Calculated properties

Crystal; Case; Theory; Deformation energy of the sheet [eV]
one Al atom on free-standing pristine monolayer 1H-MoS2, at 2% biaxial tension; at the transition state for passing through; r2SCAN+rVV10; 6.00
one In atom on freestanding single-layer h-BN with an isolated N monovacancy; at the energy maximum along the penetration reaction coordinate; r2SCAN+rVV10; 7.68
one Ga atom on free-standing graphene with a divacancy whose 4 rim atoms are replaced by O; at the transition state for passing through; r2SCAN+rVV10; 3.56
one W atom on a substrate-free 1H-WS2 single layer with an isolated S vacancy in the upper atomic plane of S; at the energy maximum along the penetration reaction coordinate; r2SCAN+rVV10; 7.56